First-principles data

diamond cubic Si [Fd-3m, No. 227], gold–indium complex (Au_{Si}–In_{Si}), charge 0, spin 1, about C3v symmetry, nucleus: Si with 4 Si at 2.35 to 2.36 Å, 5.72 Å from the atom with the most spin, mean of 3 alike by DD-PBE0 on HSE06 geometries (remark: the ground state is unsure; the isotropic part lacks core polarization) → isotropic HFCC of ²⁹Si -5.36 MHz, anisotropic ²⁹Si hyperfine constant b (A∥ = a + 2b) -1.47 MHz
monoclinic HfO2 [P21/c, No. 14], fluorine–lanthanum complex (F_{O}–La_{Hf}), charge +1, spin 1/2, on the O site with 3 Hf at a mean 2.08 Å, about C1 symmetry, nucleus: La with 6 O at 2.28 to 2.43 Å and 1 F at 2.32 Å, part of the defect, 2.35 Å from the atom with the most spin by DD-PBE0 on HSE06 geometries → N↑ − N↓ in the atom's Voronoi cell 0.025 electrons
HfZrO4 [Pc], Cr on Hf's site, polar orthorhombic phase, Hf and Zr in alternate (001) planes, charge 0, spin 1, about C1 symmetry, nucleus: O with 1 Cr at 1.97 Å, 2 Zr at 2.15 to 2.28 Å and 1 Hf at 2.40 Å, 1.97 Å from the atom with the most spin by DFT-HSE06 → isotropic ¹⁷O hyperfine constant A_iso 4.46 MHz, ¹⁷O anisotropic hfi parameter (A∥ − a)/2 4.24 MHz, ¹⁷O quadrupole coupling constant -3.16 MHz, η_EFG 0.58, N↑ − N↓ in the atom's Voronoi cell -0.031 electrons, s-projected spin magnetization within the atom's PAW sphere -0.002 electrons
4H-SiC [P63mc, No. 186], vanadium-on-silicon substitution paired with hydrogen in an interstitial position, 4H polytype, charge 0, spin 1, on the quasi-cubic site of Si, about Cs symmetry, nucleus: Si with 4 C at 1.84 to 1.93 Å, 2.73 Å from the atom with the most spin, mean of 2 alike by DD-PBE0 on HSE06 geometries → N↑ − N↓ in the atom's Voronoi cell 0.018 electrons
clean α-Al2O3(0001), F atom (bonded to Al of the surface; F-surface Al 1.66 Å) of the adsorbed product of the step WF5* → WF4* + F* (earlier: WF6 dissociates at its bond to F), θ = 0.73 nm⁻² by r²SCAN on r²SCAN+rVV10 geometries (remark: the product may have lower forms) → Bader atomic charge q(F) in the electronic ground state -0.86 e, net Bader charge of the core-ionized fluorine atom, core-hole charge included 0.02 e, gain in QTAIM electron population of the adsorbate due to the core hole (exaggerates the charge transfer) 0.11
entrance-channel complex of the gas-phase ReCl5 + HCOOH → Re(HCOO)Cl4 + HCl protolysis, triplet state by r²SCAN-D4//ωB97X-D3(BJ) (ωB97X-V for some structures) (remark: not checked against measurements; strong spin-orbit coupling is left out) → enthalpy relative to the separated reactants at 298 K -79.7 kJ/mol
regular-density glassy SiO2 (structure created by bond switching), reaction Si-O + HCl → Si-Cl + H-O of one molecule with one Si-O bond, single reaction site picked for a low TS: breaking bond 1.64 Å, first shell of attacked Si 4 O, first shell of leaving O 2 Si, angle at leaving atom 113° by PBE0-D3(BJ) on r²SCAN+rVV10 geometries (remark: not checked against measurements; the glass is a bond-switching model) → energy of the pre-reaction complex relative to the gas-phase molecule and the bare glass -0.29 eV
otherwise clean GaAs(110) surface, reaction AsH3(g) + CH3* → AsH2* + CH4(g) (exchange with a surface group; the molecule's H atom bonds to the surface group's C atom, and the rest of the molecule stays on the surface) at a surface Ga atom, adjacent As-H group, surface supercell of 1.35 nm² by HSE06-D3(BJ)//r²SCAN+rVV10 (remark: not checked against measurements) → reaction energy from separated reactants to separated products -1.02 eV, energy change from separated reactants to products still adsorbed on the surface -1.29 eV
a-GaZnO (Ga:Zn = 1:5), Zn atom (bonded to 4 O at 1.88 to 2.10 Å), quenched structure 7, no defects by LAK on r²SCAN geometries (remark: such values missed their lab check; a learned potential made the glass) → ⁶⁷Zn C_Q -24.0 MHz
TiSi2 [Cmcm, No. 63], V in solid solution, chemical potentials bounded by the elemental phases or spontaneous vacancy formation, competing compounds not considered by DFT-r2SCAN (remark: this method missed its lab check; this route is in doubt) → equilibrium activation energy for diffusion by the Ti vacancy mechanism, relative to its most stable site (Ti-rich limit) 8.45 eV, Si-rich equilibrium activation enthalpy of diffusion via V_Ti, with its most stable site as the zero of energy 6.12 eV
clean W(110), surface W atom (bonded to 10 W, and to Cl and Si of the adsorbate; 0.1 Å above the adsorbate-free surface's top heavy atom) beside intact adsorbed SiH2Cl2, θ = 0.88 nm⁻² by r²SCAN ΔSCF on r²SCAN+rVV10 geometries (remark: its lab check passed, but had no case like this; at best metastable, as a reacted form is lower) → W 4f7/2 core-level binding energy (CLBE, Fermi-level reference, aligned to one measured peak) 31.30 eV, W 4f7/2 core-level shift with respect to the substrate line -0.09 eV, initial-state contribution to the substrate-referenced tungsten 4f7/2 binding-energy shift 0.10 eV, final-state component of the W 4f7/2 CLS (referenced to the substrate line) -0.19 eV
amorphous In-Ga oxide (In:Ga = 1:5), O atom (bonded to 4 Ga; 2.47 Å from the defect) at interstitial H (charge -1; as H on metal; nearest metals Ga at 1.7 Å, Ga at 1.8 Å, Ga at 2.7 Å, Ga at 3.2 Å and Ga at 3.2 Å) by HSE06 on r²SCAN geometries (remark: such values missed their lab check; a learned potential made the glass; usually not the lowest form at this charge) → ¹⁷O NMR quadrupolar coupling parameter C_Q 2.17 MHz